First-principles data

Compound; Space group; Theory; Maximum zone-centre phonon frequency ω_max of the modelled cell [1/cm]
hexagonal RaS; P6₃/mmc, hexagonal; r2SCAN; 243.2